DFT results

1. AlRhPdZn in F-43m: PET-OMAD-S (machine-learned potential) bulk modulus 174 GPa
2. Ta₂Zr₂SiGe in Cmcm: PBEsol (remark: doubtful: it relaxed to a cell whose proportions differ from the given one's by over 8%) bulk modulus 164 GPa
3. TlMgO₆Br in P312: MACE-MPA-0 (machine-learned potential) bulk modulus 109 GPa
4. InAlS2 in Pnma: PET-OMat-S (machine-learned potential) bulk modulus 15 GPa
5. SnSi₅ in Cmc2₁: r2SCAN bulk modulus 73 GPa
6. Au₂PtHf in P4/mmm: SevenNet-0 (machine-learned potential) bulk modulus 189 GPa
7. AuNbZr₂ in P4/mmm: MACE-MPA-0 (machine-learned potential) bulk modulus 113 GPa
8. GaPtZrLi in F4̄3m: PET-MAD-S 1.6 (machine-learned potential) bulk modulus 132 GPa
9. Al₃GaAs₃Sb in R3m: GFN1-xTB (tight binding) bulk modulus 51 GPa
10. Ag₄Mg₂Ba in I4/mmm: PBEsol bulk modulus 56 GPa
11. In₄As₃Bi in P4̄3m: PET-OMAD-S (machine-learned potential) bulk modulus 46 GPa
12. Rb₂SeF₄Br₂ in I4/mmm: vdW-DF3-opt2 bulk modulus 18 GPa
13. W3Ta2Mo7 in Immm: PET-OMAD-S (machine-learned potential) bulk modulus 258 GPa
14. TiNbSnC in P-6m2: PET-OMat-S (machine-learned potential) bulk modulus 146 GPa
15. MgCdSnSeS2 in Cm: PET-OMat-S (machine-learned potential) bulk modulus 55 GPa
16. Zr3Cu2NiGa3 in P-62m: PET-OMat-S (machine-learned potential) bulk modulus 122 GPa
17. GaKSiS₄ in I4̄: LDA bulk modulus 29 GPa
18. W3RuN4 in P3m1: PET-OMat-S (machine-learned potential) bulk modulus 264 GPa
19. Ca3SnS4 in P4/mmm: LDA bulk modulus 66 GPa
20. Sc2In2S in R-3m: PBEsol bulk modulus 70 GPa
21. ordered Ga₀.₈Al₀.₂As in I4̄m2: GFN1-xTB (tight binding) bulk modulus 56 GPa
22. V2MoN3 in R32: HSE12s bulk modulus 408 GPa
23. Mo2VC2 in R-3m: HSE06 bulk modulus 316 GPa
24. ordered Hg₀.₇₅Zn₀.₂₅S in R3m: PBEsol bulk modulus 63 GPa
25. Hg₂Cd₃S₂Te₃ in Imm2: PET-MAD-S 1.6+D3(BJ) (machine-learned potential) bulk modulus 47 GPa
26. Ca4PI5 in C2/m: HSE06 bulk modulus 18 GPa
27. Ba₃Se₂Te in P3̄m1: PET-OMAD-S (machine-learned potential) bulk modulus 35 GPa
28. NiTa₈Si₃ in P422: HSE06 bulk modulus 233 GPa
29. Hf3TiPd2 in P4mm: MACE-MPA-0 (machine-learned potential) bulk modulus 141 GPa
30. AlVO4 in F-43m: CHGNet 0.3.0 (machine-learned potential) bulk modulus 80 GPa
31. FeCaS₂O₈ in C2/m: PBEsol bulk modulus 61 GPa
32. Zn₂Cu₂CaBa in P3̄m1: PET-MAD-S 1.6 (machine-learned potential) bulk modulus 45 GPa